First-principles data

According to r2SCAN meta-GGA, orthorhombic Ca₃Cu₄Si₄ (space group #71) has a number of electrons in occupied 3d states per Cu atom of 9.7, a band center ε_3d − EF of occupied Cu states of -3.51 eV, a number of electrons in occupied 3p states per Si atom of 3.7 and a band center ε_3p − EF of occupied Si states of -2.70 eV.

At the r2SCAN+U level, rhombohedral NiMn₁₅O₃₂ (space group #166) shows an average QTAIM atomic volume of Ni of 6.8 Å³, an average QTAIM atomic volume of Mn of 6.8 Å³ and an average QTAIM atomic volume of O of 13.0 Å³.

According to r2SCAN meta-GGA, cubic Ti₂MoPd (space group #225) has a plasma energy of 3.52 eV, a root-mean-square Fermi velocity of 4.10 ×10⁵ m/s and a ρ0 × λ of 17.1 ×10⁻¹⁶ Ω m².

At the r2SCAN+U level, orthorhombic Ba₄La₂Cu₆O₁₃ (space group #69) shows a number of electrons in occupied 5p states per Ba atom of 5.9, a centre of gravity of the occupied Ba 5p states with respect to the top of the valence band of -11.00 eV, a number of electrons in occupied 5d states per La atom of 1.2, a centre of gravity of the occupied La 5d states with respect to the top of the valence band of -2.90 eV, a number of electrons in occupied 4f states per La atom of 0.3 and a centre of gravity of the occupied La 4f states with respect to the top of the valence band of -1.67 eV.

At the r2SCAN+rVV10 level, monoclinic C₁₂H₁₂FeO₆ (space group #14) shows a 300 K effective density of valence-band states NV of 2.8e+20 per cm³, an energy offset ΔE to the next same-spin valence band of 0.00 eV and an absolute energy difference between the majority- and minority-spin VBMs of 1.50 eV.

At the r2SCAN meta-GGA level, Pt5SiBi (space group P4/mmm) shows an imaginary part of the interband dielectric function at 3 eV of 16 and an imaginary part of the interband dielectric function at 5 eV of 7.6.

At the r2SCAN meta-GGA level, monoclinic KPdSn (space group #12) shows an imaginary part of the interband dielectric function at 0.5 eV of 23, an imaginary part of the interband dielectric function at 0.75 eV of 12, an imaginary part of the interband dielectric function at 1 eV of 14, an imaginary part of the interband dielectric function at 1.25 eV of 12, an imaginary part of the interband dielectric function at 1.5 eV of 19 and an imaginary part of the interband dielectric function at 2 eV of 12.

According to r2SCAN shifted to the HSE06 gap, tetragonal Na₂ZnSiS₄ (space group #82) has a long-wavelength refractive index of 2.06, a high-frequency dielectric constant ε∞ of 4.26, an optical constant n at 589 nm of 2.13, a birefringence in the long-wavelength limit of 0.044, a birefringence Δn at 589 nm of 0.044 and a constringence of 22.

According to r2SCAN meta-GGA, tetragonal Pr₂Fe₂O₃S₂ (space group #139) has a largest local spin moment inside an atomic sphere, neglecting 4f moments of 3.20 μ_B and an energy change from the most favourable altermagnetic order to the most favourable competing order of -46 meV per magnetic atom.

At the r2SCAN+rVV10 level, monoclinic Tl₂Cr₂TiSe₆ (space group #12) shows a volume per atom of 24 Å^3/atom.

According to r2SCAN meta-GGA, tetragonal Sr₂RhCu₃Ga₄ (space group #115) has a Vzz(Sr) of -0.39 ×10²¹ V/m², a Sr-site field-gradient asymmetry parameter of 0.41, a Sr quadrupolar coupling magnitude of 2.90 MHz and a frequency of the uppermost Sr NQR line of 0.476 MHz.

According to r2SCAN meta-GGA, tetragonal Ta₅VSb₂ (space group #115) has a C11 of 374 GPa, a C12 of 108 GPa, a C13 of 103 GPa, a C33 of 389 GPa, a C44 of 70.9 GPa and a C66 of 60.1 GPa.

At the r2SCAN+rVV10 shifted to the HSE06 gap level, monoclinic C₆H₈CdClO₃P (space group #15) shows a long-wavelength refractive index of 1.77, a high-frequency dielectric constant ε∞ of 3.12, an optical constant n at 589 nm of 1.80, a birefringence in the long-wavelength limit of 0.178, a birefringence Δn at 589 nm of 0.203 and a constringence of 28.

At the r2SCAN meta-GGA level, hexagonal Ba₅Ta₂O₉Cl₂ (space group #194) shows a me* in the ab plane of 0.58 m0 and an electron effective mass along c of 1.7 m0.

According to r2SCAN+rVV10, triclinic SnP₁₅ (space group #2) has a ρ × λ (worst axis) of 439 ×10⁻¹⁶ Ω m².

At the r2SCAN+rVV10 level, rhombohedral Cs₄Y₃ScTe₈ (space group #166) shows a number of electrons in occupied 5p states per Cs atom of 6.0, a centre of gravity of the occupied Cs 5p states with respect to the top of the valence band of -8.85 eV, a number of electrons in occupied 4d states per Y atom of 1.8, a number of electrons in occupied 3d states per Sc atom of 1.6, a centre of gravity of the occupied Sc 3d states with respect to the top of the valence band of -1.78 eV and a number of electrons in occupied 5s states per Te atom of 1.8.